Ba2NiB6O12 in #148
functional: PBE+U
heat of formation: -2.88 eV per atom